DFT results

[RPBE//rev-vdW-DF2] carbon-depositing step COH* → OH* + C* on the (10-15) face of ruthenium: barrier height from the adsorbed reactant to the transition state = 0.52 eV
[RPBE//rev-vdW-DF2] Br-transfer step from adsorbed SiBr2(CH3)2 to the Mo(110) surface, SiBr2(CH3)2* → SiBr(CH3)2* + Br* (remark: the barrier may be too low, as DFT didn't follow the whole path; the reactant is unbound in this method, so this means little): barrier height from the adsorbed reactant to the transition state = 0.30 eV